Simulation summary

## Zn-site-doped ZnTe (F-43m) with 2.8×10²⁰ Al atoms per cm³ (1.56% of that sublattice), periodic array of neutral dopants, at the undoped r2SCAN+rVV10 lattice, no spin-orbit coupling
r²SCAN results
remark: the same calculation in HSE06 missed its lab check
Burstein–Moss shift of the undoped host at the same electron concentration in the rigid-band approximation: 0.534 eV
m*e,opt of the undoped host in the RBA at matched carrier density: 0.232 m_0
unscreened plasma energy of the undoped host in the rigid-band approximation at the same electron concentration: 1.29 eV

## conversion of surface-bound cyclo[CCCH₂CH₂CCCH₂CH] to cyclo[CCCH₂CH₂CCCHCH] by O adatoms, with OH* as co-product, on Ir(100)
rev-vdW-DF2 results
remark: not checked against measurements
reaction energy with each species adsorbed separately: -0.16 eV

## tantalum metal in Im3̄m, substitutional S on the Ta site at the 1/2⟨111⟩ screw dislocation, Burgers vector 1/2⟨111⟩, line along ⟨111⟩, one defect per 8.5 Å of line
GGA-PBEsol results
remark: the same calculation in r2SCAN missed its lab check
segregation energy to the dislocation, sign chosen so that positive means attraction: 0.99 eV

## Co(iPr-amd)2 adsorbed on Co/Si-terminated CoSi(100) precovered with 14.1 Si per nm², 1.56 nm² cell, iPr-amd: N,N'-diisopropylacetamidinate
optB88-vdW//rev-vdW-DF2 results
remark: the same calculation in rev-vdW-DF2 missed its lab check on clean surfaces
adsorption energy (negative values indicate binding): -2.57 eV

## Mn-doped 3C-SiC (F-43m) with 3.12% of the C sites substituted (1.5×10²¹ cm⁻³), periodic array of neutral dopants, at the undoped r2SCAN lattice, site symmetry m, no spin-orbit coupling
HSE06 on r²SCAN geometries results
remark: not checked against measurements; another form is close in energy, and other methods may prefer it
shift on doping of the fourth-lowest level into which the valence band edge splits (minority spin): 0.547 eV
spectral weight of the fourth-lowest level into which the valence band edge splits (minority spin): 13 %

## bare Ni(111) surface, ordered monolayer of the phosphonic acid C18H39O3P (R-PO(OH)2 → RPO3* + H2, R = octadecyl), 4.81 molecules per nm², 1 per cell
rev-vdW-DF2 results
remark: not checked against measurements; uncertain by about 0.2 μB
spin moment change Δms of the FM slab on coating: 0.7 μB per molecule

## amorphous InGaZnO₄ surface with 6.9 OH groups per nm², band of the O-H stretch of hydrogen-bonded OH bonded to two Zn (one mode per cell) at the reacting site after the step O-H* + WF6 → O-WF5* + HF, 1.2 nm² cell
r²SCAN+rVV10 results
remark: such values missed their lab check in r2SCAN+rVV10; one small patch, and a learned potential made the glass; the product may have lower forms
harm. freq.: 3700 1/cm
vibrational wavenumber in the harmonic approximation with hydrogen exchanged for deuterium: 2695 1/cm

## interstitial H atom near the interface of a HfSiO₄ layer on Si(001), 0.1 Å into the Si from interface 2, the lower (001) face of Si against HfSiO4, bonded to 1 O at charge +1, bonded to 1 Si at charge -1
r²SCAN results
remark: one site in one model; its rebonding leaves an atom further out short of a bond; the same calculation in HSE06 missed its lab check
thermodynamic charge-state transition energy (+1/-1) from the top of the silicon valence band: 0.47 eV

## non-defective Si-N bond near the Si₃N₄-on-Al₀.₂₅Ga₀.₇₅N interface (polar faces), 1.1 Å into the amorphous Si3N4 from interface 2, the N face, (000-1), of Al0.25Ga0.75N against Si3N4, total charge 0, reaction: Si-N + H2O → Si-OH + H-N
r²SCAN+rVV10 results
remark: one path at one site in one model; the bonds that change differ from those named; an end point may not be fully relaxed; may include a change elsewhere in the stack; the path dips below its end; not checked against measurements
FS energy referenced to the separated reactants, neutral site and gas-phase H₂O: -0.43 eV

## amorphous InGaZnO_x (In/Ga/Zn molar ratio 1/2/1), O atom (bonded to 1 In, 1 Ga and 3 Zn; 2.93 Å from the defect) at interstitial H (charge -1; as H on metal; nearest metals Zn at 1.6 Å, Zn at 1.8 Å, Zn at 2.9 Å, In at 3.3 Å and Ga at 3.5 Å)
r²SCAN results
remark: such values missed their lab check; a learned potential made the glass; usually not the lowest form at this charge; includes a lasting rearrangement of the glass
electric quadrupole coupling constant C_Q of the O-17 nucleus: 1.24 MHz
electric-field-gradient (EFG) asymmetry η: 0.83

## outward F diffusion at Al-terminated θ-CuAl₂(001), 1.4 F atoms/nm², from its most stable site 2.15 to 5 Å deep to that up to 2.15 Å deep
rev-vdW-DF2 results
remark: not checked against measurements
overall activation barrier Ea (not ZPE-corrected): 0.66 eV
zero-point vibrational energy (ZPVE) correction to the barrier height: -0.02 eV
rate prefactor ν at 300 °C: 4.1e+12 s⁻¹

## β-Si3N4(0001) with 6.0 NH2 and 6.0 NH per nm², etch step (*N)2SiF2 + CHF3(g) → (*N)SiF3 + *N(CHF2) (CHF3 breaking the Si-N back bond; once the site has reacted with 1 HF; the site also has a dative bond to *NH2), 1.50 nm² cell
r²SCAN+rVV10 results
remark: this method missed its lab check on barriers
forward barrier from the adsorbed state: 3.03 eV
barrier height relative to the separated reactants: 2.53 eV
ΔE‡_rev: 2.52 eV